DFT results

Compound, Case, Theory, Remark, Result
reaction Rh(cod)(Cp)* → Rh(cyclo[CH2CH2CHCHCH2CHCHCH])(Cp)* + H* on Rh(211), "cod: 1,5-cyclooctadiene", rev-vdW-DF2, -, C-H distance in the transition state (breaking bond) 1.50 Å; magnitude of the transition state's imaginary frequency (rigid slab) 913 cm-1; net Bader charge on the adsorbate in the transition state -0.19 e; zero-point correction to the forward barrier -0.15 eV
cyclic CH2CHCHCHCHCH adsorbed on the Ru(10-11) surface, -, optB88-vdW//rev-vdW-DF2, the same calculation in rev-vdW-DF2 missed its lab check, formation energy (against CH4(g) and H2(g)) 3.94 eV
CH3NHCH2 adsorbed on Ir(111), -, rev-vdW-DF2, this method missed its lab check, "formation energy (against CH4(g), NH3(g) and H2(g)) 0.57 eV"
clean TiN (100) facet, "MoF6 adsorbed on a full inhibitor layer of 3-hexyne (bound by hexyne → C6H9* + ½ H2; 2.8 per nm²), less one molecule per cell,, 1.78 nm² cell, gas at 10 Pa", transition-state theory on rev-vdW-DF2//r2SCAN+rVV10, not checked against measurements; its electronic state is in doubt; with estimated vibrations, "log10 of the equilibrium fractional coverage by the intact molecule, ignoring reactions (400 °C) 0.0"